Computed values

| formula | space group | functional | magnetic moment per atom [Bohr magnetons per atom] |
|---|---|---|---|
| RbCrF4 | C2/c | r2SCAN+U | 0.00 |